Calculated properties

one-shot HSE06 on r²SCAN+rVV10 orbitals and geometries run on slab model of the orthorhombic Pca21 Hf0.5Zr0.5O2 (111) surface (free-standing, 5 cation layers), polarization along the c axis, alternating Hf/Zr layers, coverage of 4 HF per 45 Å² on each surface (remark: not checked against measurements; some molecules are loosely bound and turn easily; sensitive to the arrangement of H; the k-mesh can miss a band edge) finished: ionisation energy (polarization's positive face) = 6.68 eV, electron affinity (polarization's positive face) = 1.72 eV
one-shot HSE06 on r²SCAN+rVV10 orbitals and geometries run on t-ZrO2 (101) slab in vacuum (P42/nmc, 6 cation layers), indexed on a 3.6 × 3.6 × 5.2 Å cell, with 2 H2O taken up on each face, doped with 1 Al for Zr and 1 interstitial H per 45 Å² cell, dopants in the outermost cation layer (remark: not checked against measurements; sensitive to the arrangement of H; the k-mesh can miss a band edge) finished: ionisation energy (face near the dopants) = 7.72 eV, ionisation energy (far face) = 7.43 eV, electron affinity (face near the dopants) = 2.07 eV, electron affinity (far face) = 1.79 eV, calculated band gap (counting any surface states) = 5.64 eV